Computed values

When randomly placed Ge atoms on Si sites in TiSi2 (Fddd) (6.2 per 100 lattice sites, or 9% of the Si sites) is calculated with LDA on PBEsol geometries, the g(EF), electronic density of states per atom at the Fermi level is 0.39 states/(eV atom). We ran LDA on PBEsol geometries on amorphous-phase W36Si24N40 (melt-and-quench method) (remark: a learned potential made the glass) and found that its electronic DOS N(εF) per atom is 0.32 states/(eV atom).